Calculated properties

| crystal | space group | theory | c<sub>33</sub> [GPa] | c<sub>44</sub> [GPa] | ν<sub>VRH</sub> |
|---|---|---|---|---|---|
| LiBC | P-6m2 | HSEsol | 212.3 | 39.84 | 0.191 |
| Sr<sub>2</sub>Pt<sub>4</sub>Zn<sub>3</sub>Al | P-4m2, No. 115 | GGA-PBEsol | 154.5 | 32.85 | 0.368 |